Calculated properties

tungsten mononitride (space group P3m1, trigonal), neutral hydrogen at an interstitial site, 36-atom supercell, N-rich conditions / r2SCAN meta-GGA / formation energy -0.14 eV
ordered TiSi<sub>0.5</sub>Ge<sub>0.5</sub> (space group C2/m, monoclinic) / r2SCAN meta-GGA / density of states within about 0.4 eV of the Fermi level 0.537 states/eV per atom
FeTeSe (space group Pmn21), Mn substituting for Fe, 25% Mn / LAK (remark: doubtful: the moment doesn't fit the electron count, so bands are partly filled on this k-mesh) / net spin moment of the cell 8.779 μB / largest spin moment on one atom 3.296 μB
Ge<sub>2</sub>InNbO<sub>8</sub> (space group I-4m2, tetragonal) / HSE06@PBE / computed band gap 5.21 eV
γ-CuBr (space group F-43m), (110) surface, 7.9 Å film / PET-MAD-S 1.6 (machine-learned potential) (remark: doubtful: the cells may differ in a second way, such as a distortion that only some of them made, so their differences needn't come from the stated change) / surface energy 0.10 J/m2
ordered Sn<sub>0.5</sub>Ge<sub>0.5</sub>S<sub>2</sub> (space group P-3m1, trigonal), phosphorus-for-sulfur substitution (next to 3 Ge), 1 out of 16 / r2SCAN meta-GGA / net spin moment of the cell 0.994 μB / largest spin moment on one atom 0.280 μB
CdZnS2 (space group P3m1), (11-20) surface, 7.9 Å film / HSE06@PBE / computed band gap 3.14 eV
WC (space group Cmcm), (001) surface, 5.9 Å film / DFT (PBE) / work function 4.33 eV [experiment: WC (P-6m2): work function 4.3 eV]